Crystal & System & Method & Remark & Average length of the stretching bonds [Å] & Longitudinal interatomic force constant (Cartesian IFC) of the bond [eV/Å²] & Length of the H···O hydrogen bond [Å] \\
\hline
amorphous SiO2 slab bearing 4.1 OH per square nanometer of surface & band of the O-H stretch of hydrogen-bonded OH bonded to Hf and Si (one mode per cell) at the reacting site before the step O-H* + O-HfI3* → (O)2HfI2* + HI (earlier: HfI4 binds at O-H and loses I as HI), cell area 1.5 nm² & r2SCAN+rVV10 & one small patch, and a learned potential made the glass & 0.981 & 40.3 & 1.90 \\